Computed values

Crystal  System  Theory  Remark  Result
oxygen vacancy near the a-La2O3/a-HfO2 interface  0.5 Å from interface 1 in a-La2O3, coordinated by 1 Hf and 3 La  DFT-HSE06  one site in one model; the glass itself may hold the carrier; this method missed its lab check; includes rebonding  vertical level above valence band of amorphous La2O3 (charge 0 to -1) 4.98 eV; relaxation energy after the vertical transition (charge 0 to -1) 0.69 eV; vertical level above valence band of amorphous La2O3 (charge -1 to 0) 3.50 eV; relaxation energy after the vertical transition (charge -1 to 0) 0.79 eV; mass-weighted displacement ΔQ between the charge states (0/-1) 13.5 amu^½ Å
oxygen vacancy near the a-La2O3/a-SiO2 interface  within a-La2O3, 5.8 Å beyond interface 2, first shell of 3 La  DFT-HSE06  one site in one model; the glass itself may hold the carrier; a lower structure may be missing; this method missed its lab check; includes rebonding  vertical level above valence band of amorphous La2O3 (charge +2 to +1) 4.74 eV; relaxation energy after the vertical transition (charge +2 to +1) 0.84 eV; vertical level above valence band of amorphous La2O3 (charge +1 to +2) 2.87 eV; relaxation energy after the vertical transition (charge +1 to +2) 1.03 eV; mass-weighted displacement ΔQ between the charge states (+2/+1) 6.2 amu^½ Å